DFT results

We ran r2SCAN with half a core hole on an O atom (neighbours Ga at 1.85 Å (which has 5 O), Ga at 1.91 Å (6 O), In at 2.07 Å (6 O)) in amorphous In-Ga oxide (In:Ga = 1:2) (defect-free, quenched sample 1, 1 eV broadening, energy scale calibrated to ZnO's measured peak) (remark: not checked against measurements; a learned potential made the glass) and found that its peak cross-section of the O K-edge absorption (1st of 3 peaks) is 0.83 Mb, its peak cross-section of the O K-edge absorption (2nd of 3 peaks) is 1.04 Mb and its peak cross-section of the O K-edge absorption (3rd of 3 peaks) is 0.50 Mb.
When an In atom (neighbours O at 2.02, 2.06, 2.06, 2.15 and 2.47 Å; nearest metal In at 3.31 Å; 3.27 Å from the defect) at interstitial H (charge +1; as a hydroxyl; nearest metals In at 2.6 Å, In at 2.7 Å, In at 3.1 Å, In at 3.3 Å and In at 3.4 Å) in amorphous In2O3 is calculated with LAK ΔSCF on r2SCAN geometries (remark: not checked against measurements; a learned potential made the glass; includes a lasting rearrangement of the glass; without the cell's charged background, about 0.2 eV higher per unit of positive charge), the core-level In 3d binding-energy shift (relative to its element's mean in the defect-free film) is -0.01 eV.
When wurtzite-structure AlN containing 16.7 at.% calcium and 16.7 at.% hafnium relative to total cations ((0001) thin film, in-plane biaxial strain 0%, one Al32Ca8Hf8N48 quasirandom supercell, homogeneous ferroelectric switching along the path through the planar h-BN-like configuration) is calculated with LDA (remark: the same calculation in r2SCAN+rVV10 missed its lab check; real films switch at far lower fields), the intrinsic coercive field from the path's steepest slope (forward) is 25.2 MV/cm and the intrinsic coercive field from the path's steepest slope (backward) is 25.5 MV/cm.
When P on S's site in free-standing monolayer WS2 (2H) under 2% biaxial compression is calculated with rev-vdW-DF2 (remark: depends on the cell's size; a carrier spreads over the cell; such values missed their lab check), the transition level above valence band (0/-1) is 0.50 eV, the transition level below conduction band (0/-1) is 1.37 eV and the transition level relative to the vacuum level (0/-1) is -5.34 eV.
When Mg on In's site next to a vacancy of P in zinc-blende InP (F-43m) (in its lowest form at each charge) is calculated with DD-r2SCAN, the relaxation volume (charge 0) is -12.7 Å³, the slope of the formation energy with tensile biaxial strain in the (001) plane (charge 0, minimum over orientations) is 32 meV/%, the slope of the formation energy with tensile biaxial strain in the (001) plane (charge 0, maximum over orientations) is 89 meV/%, the slope of the formation energy with tensile strain under uniaxial stress along [110] (charge 0, minimum over orientations) is 7 meV/% and the slope of the formation energy with tensile strain under uniaxial stress along [110] (charge 0, maximum over orientations) is 81 meV/%.
When Ge on La's site next to Y on La's site in hexagonal La2O3 (P-3m1) (charge +1, atom: Y with 6 O at 2.23 to 2.48 Å, part of the defect) is calculated with PBEsol ΔSCF on r2SCAN geometries (remark: such values missed their lab check, which had only other elements), the core-level Y 3d binding-energy shift (relative to Y on La's site at charge 0) is 0.10 eV.
When interstitial O in amorphous InGaZnO4 (cooled at 270 K/ps) (mean over sites) is calculated with DD-PBE0 (remark: a learned potential made the glass; not checked against measurements; it may sooner change its charge at most sites; a lower hop is often missed), the lowest single-hop barrier (charge 0, the O-O bond passes to another pair of O) is 1.51 eV.
When an ordered monolayer of the phosphonic acid C2H7O3P (R-PO(OH)2 → RPO3H* + ½ H2, R = ethyl) on bare Al(111) surface is calculated with rev-vdW-DF2 (remark: not checked against measurements; a thicker slab binds a little more weakly; a small difference, which magnifies errors), the reaction energy per added molecule (on going from 3.63 to 4.15 per nm², negative if favourable) is -2.4 eV and the reaction energy per added molecule (on going from 4.15 to 4.84 per nm², negative if favourable) is -1.9 eV.
When WOF adsorbed on the F-precovered (9.6 nm⁻²), Si-terminated (112) surface of tetragonal WSi2 (surface cell area 1.24 nm²) is calculated with rev-vdW-DF2 (remark: this method missed its lab check on clean surfaces; the surface itself rearranges; the layer rearranges into a higher form than its reference, and a lower one may exist; may include a further rebuilding of the surface), the adsorption energy (negative if bound) is -5.46 eV and the change in adsorption energy from the clean surface (positive if weaker) is 0.47 eV.
When N2H4 adsorbate on Ru(0001) with a preadsorbed chd density of 1.3 nm⁻² (1.59 nm² cell, chd: 1,3-cyclohexadiene) is calculated with RPBE//rev-vdW-DF2 (remark: the same calculation in rev-vdW-DF2 missed its lab check on clean surfaces; the search may have missed a lower arrangement of the layer), the adsorption energy (negative if bound) is -0.45 eV.
When the surface reaction SiCl4(ad) → SiCl3(ad) + Cl(ad) on the Si termination of C54-TiSi2(111) in the presence of 17.6 preadsorbed Ti atoms per nm² (surface cell area 1.36 nm²) is calculated with r2SCAN+rVV10//rev-vdW-DF2 (remark: the same calculation in rev-vdW-DF2 missed its lab check on clean surfaces' barriers; may include the slab's own magnetism; no saddle, as the path falls straight to the products; a reactant or product has no intact minimum; further bonds break past the saddle), the energy of the proposed path's top relative to the gas-phase reactant is -0.58 eV.
When an O atom (bonded to 2 In and 1 Ga; 3.02 Å from the defect) at an O vacancy holding one H (charge +1; as H on metal; the missing O was bonded to 3 Ga; nearest metals Ga at 1.7 Å, Ga at 2.1 Å, Ga at 2.2 Å, Ga at 3.4 Å and Ga at 3.6 Å) in amorphous In-Ga oxide (In:Ga = 1:5) is calculated with LAK on r2SCAN geometries (remark: such values missed their lab check; a learned potential made the glass; the structure isn't a minimum in HSE06; the sign means little, as η is near 1), the quadrupole coupling C_Q of ¹⁷O is 4.37 MHz.